SrNb6O16 [Amm2, #38]; r²SCAN; total magnetic moment per atom 0.00 μ_B/atom
cobalt pyrovanadate [P21/c, #14]; HSE; calculated lowest direct bandgap 3.26 eV
HfAl4C4 [P-3m1, #164]; the Boltzmann equation for a metal (on r2SCAN's electron-phonon coupling, with PBEsol's spin-orbit correction); r2SCAN electron mean free path at 300 K, including any spin-orbit correction 6.3 nm; phonon-limited electrical resistivity at 300 K 111.52 uOhm cm; 300 K resistivity of 8-nm-wide square nanowires from r2SCAN, corrected for spin-orbit interaction where applicable 111.5 uOhm cm; Drude momentum relaxation time of electrons at 300 K in r2SCAN, with any spin-orbit coupling correction included 14.7 fs; r2SCAN electrical resistivity anisotropy ratio (max/min, including any SOC correction) 25.88; minimum over directions of the phonon-limited resistivity ρ at 300 K (r2SCAN, with SOC correction if any) 75.78 uOhm cm
ZnTi4N3 [P63/mmc]; r2SCAN+DMFT at 600 K with no U on the anions, paramagnetic, from the conductivity under 0.5 eV; plasma energy from the DMFT conductivity integrated up to 0.5 eV 3.98 eV